crystal, symmetry, system, expt., functional, remark, result
Rb6MnInO6 (010), P2_1, -, -, r2SCAN, may be polar, surface energy σ 0.4 J/m²
Ag2Cr3Hf4Si3O24, C2, -, -, r2SCAN, without LO-TO splitting, highest-frequency Γ mode without LO–TO splitting 1081 cm⁻¹
Th2S3-type Ti2O3, -, -, Ti2O3 (R-3c): shear modulus = 94.5 GPa, r2SCAN+U, -, shear modulus 131 GPa; Young's modulus E 321 GPa
GaGeSe (0001), R-3m, -, -, r2SCAN+D4, -, valence band maximum below the vacuum level 5.2 eV
AlSiPN4, P21/m, "temperature: 300, grain: 20", -, Boltzmann equation in r2SCAN, -, "orientation-averaged phonon thermal conductivity at 300 K from r²SCAN Boltzmann transport calculations 108.32 W/(m K); lattice thermal conductivity along the least conductive direction at 300 K (BTE, r2SCAN) 62.26 W/(m K); ratio of maximum to minimum directional lattice thermal conductivity at 300 K from the Boltzmann transport equation with the r2SCAN functional 2.69; mean relative phonon linewidth at 300 K (BTE, r2SCAN) 0.32 %; fraction of the phonon thermal conductivity carried by interband tunneling at 300 K (r2SCAN BTE) 0.20 %; direction-averaged κL (r2SCAN, 300 K, 20 nm grains) 18.4 W/(m K)"
Mg3Ga2P4, I-42m, -, -, G0W0 with spin-orbit coupling, -, computed band-gap energy 1.7 eV
HfVO3, Cmcm, -, -, r2SCAN+U, -, "phonon mean free path at 50% cumulative lattice thermal conductivity at 300 K (BTE, r2SCAN+U) 80.4 nm; r2SCAN+U BTE 4ph share of heat-carrying phonon scattering at T = 300 K 3.0 %"
Th5SnO12 (120), Pca2_1, -, -, r2SCAN, -, surface energy σ 1.6 J/m²
Sr2CaLa2Ce3O12, Amm2, -, -, r2SCAN, -, volume 16 A^3/atom
HfNb2Sn (101), P4_2/mmc, -, -, PBEsol, -, surface energy σ 1.9 J/m²
Cu21OTe16, Pm, "wavelength: 633, thickness: 10", -, r2SCAN, -, color coordinate a* 1; CIELAB b* -17; C*ab 17; fraction of incident solar radiation absorbed by a flat surface 53 %; light transmittance τv of a layer of thickness 10 nm under daylight illumination 66 %; spectral bandwidth of optical hyperbolicity 0.00 eV
Sc4SiTe3, P2/c, -, -, r2SCAN, -, volume 24 A^3/atom
Ge3Te4S2, Fdd2, temperature: 300, -, r2SCAN, -, phonon thermal conductivity along the c axis at 300 K from r2SCAN Boltzmann transport calculations 0.21 W/(m K)
YCuSn, P6_3mc, -, -, "phonons alone in r2SCAN, at 300 K", -, electron mean free path λ at 300 K (r2SCAN) 33.8 nm
SnSb2, P4/mmm, -, -, G0W0@r2SCAN, -, excited-electron lifetime at 2 eV from one-shot GW 14.5 fs; electron IMFP at 2 eV (G0W0) 22.8 nm; electron IMFP at 5 eV (G0W0) 4.1 nm; hot-hole lifetime at 2 eV (G0W0) 8.9 fs; hot-hole inelastic mean free path λh at 2 eV from one-shot GW 11.0 nm
CaMg4SnBi2, Amm2, -, -, HSE06, -, ΔEf -0.5 eV/atom
GdAgTi2O6, Pmn21, -, -, HSE06, -, computed smallest valence-to-conduction band separation at the same k-point 3.06 eV; computed band-gap energy (incl. SOC) 2.94 eV
ZnO, P4_2/mnm, temperature: 300, "ZnO (P63mc): thermal conductivity = 54 W/(m K) (single crystal, along c, 300 K)", HSE06, -, HSE06 κph(300 K) along the crystallographic c axis from the Peierls–Boltzmann equation 36.81 W/(m K)
LiBa2InTe3, P3m1, -, -, r2SCAN, -, ε∞ (r2SCAN) 6.17
Ba2Sr4Au3Bi3, I4/mmm, -, -, r2SCAN+rVV10, -, total magnetic moment per atom 0.0 μ_B/atom
Ti2NbGeC, Cmcm, -, -, PBEsol, -, total magnetic moment per atom 0.0 μ_B/atom
(NO)2(B2F7)(BF4), C2, -, -, r2SCAN+rVV10, -, volume 13 A^3/atom
SrAl3, Cmcm, -, -, r2SCAN, -, shear modulus 33 GPa; Young's modulus E 82 GPa
PbLa10S16 (100), P-4, -, -, r2SCAN, -, surface energy σ 0.7 J/m²
Pd4S, P-42_1c, -, -, r2SCAN with the coupling to phonons, -, "γ (r2SCAN, with SOC correction if any) 7.71 mJ/(mol K²)"
ordered In0.5Ga1.5O3, R-3, -, -, r2SCAN, -, volume 10 A^3/atom
Na2MgSi, F-43m, -, -, "AMSET without the carriers' screening of phonons (r2SCAN's bands fitted to HSE06's, with spin-orbit coupling)", -, "relative contribution of polar optical phonons to hole scattering in the pure crystal at 600 K 83 %; ratio of the maximum p-type power factor along the best axis to the worst-axis power factor at the same carrier concentration (AMSET, 600 K) 1.0; AMSET best-axis power factor S²σ at optimal hole doping at 600 K 53.6 μW/(cm K²); p-type conductivity at p = 10¹⁹ cm⁻³ and 600 K (AMSET) 55 S/cm; AMSET-calculated mobility at 600 K for a hole concentration of 10¹⁹ cm⁻³ 34 cm² V⁻¹ s⁻¹"
BeTe, P6_3mc, -, BeTe (F-43m): smallest direct gap = 4.1 eV (298 K), evGW0 from r2SCAN, -, lowest direct quasiparticle bandgap at the evGW₀ level 4.30 eV
Cu2BeRe6Te3S8, C2/c, -, -, r2SCAN, -, ΔEf -0.5 eV/atom
Mg4Ti2O5N, P-3m1, -, -, r2SCAN, -, compression modulus 192 GPa
Cu3AgP8, P2_1, -, -, r2SCAN, -, volumetric mass density 4.53 g/cm^3; E_compound − E_competing phases 18 meV per atom; cohesive energy per atom 3.61 eV/atom
Na2AuSb, Cmcm, "temperature: 600, carriers: electrons, doping: 19", -, strained cells' stresses (r2SCAN+rVV10), -, P-wave modulus M as provided to AMSET 52 GPa